K2MnCl2F2 (I4/mmm) was studied in r²SCAN+U, where its shear modulus equals 17.9 GPa, its Young modulus equals 45.6 GPa, its lateral contraction ratio ν equals 0.27, its crystallographic density Dx equals 2.79 g/cm^3, its B equals 32.0 GPa and its AU equals 1.3.
Within r2SCAN meta-GGA, Ba3B6O11F2 (P21) is found to have a shear modulus of 46.7 GPa, a Young modulus of 120 GPa, a lateral contraction ratio ν of 0.29, a crystallographic density Dx of 4.31 g/cm^3, a B of 90.1 GPa and an AU of 1.1.
Pd3Ag3Au2 (Pmmm) was studied in r2SCAN meta-GGA, where its shear modulus equals 38.4 GPa, its Young modulus equals 106 GPa, its lateral contraction ratio ν equals 0.38, its crystallographic density Dx equals 13.2 g/cm^3, its B equals 143 GPa and its AU equals 1.6.
Within r²SCAN+rVV10, C10H12N4O (P2/c) is found to have a shear modulus of 6.7 GPa, a Young modulus of 17.1 GPa, a lateral contraction ratio ν of 0.28, a crystallographic density Dx of 1.40 g/cm^3, a B of 12.6 GPa and an AU of 2.6.
Nb3SeS3 (P6_3/m) was studied in r2SCAN meta-GGA, where its shear modulus equals 49.2 GPa, its Young modulus equals 124 GPa, its lateral contraction ratio ν equals 0.26, its crystallographic density Dx equals 5.24 g/cm^3, its B equals 81.7 GPa and its AU equals 0.51.
Within r2SCAN meta-GGA, Ta4C2N (R-3m) is found to have a shear modulus of 168 GPa, a Young modulus of 423 GPa, a lateral contraction ratio ν of 0.26, a crystallographic density Dx of 14.8 g/cm^3, a B of 295 GPa and an AU of 0.27.
orthorhombic Y2W3O12 was studied in r2SCAN meta-GGA, where its shear modulus equals 17.1 GPa, its Young modulus equals 44.0 GPa, its lateral contraction ratio ν equals 0.29, its crystallographic density Dx equals 4.27 g/cm^3, its B equals 30.9 GPa and its AU equals 1.1. Experimentally, it has a density of 4.4 g/cm³.
Within r2SCAN meta-GGA, PbTaF7 (P2_1/m) is found to have a shear modulus of 25.3 GPa, a Young modulus of 65.9 GPa, a lateral contraction ratio ν of 0.30, a crystallographic density Dx of 7.12 g/cm^3, a B of 54.4 GPa and an AU of 0.57.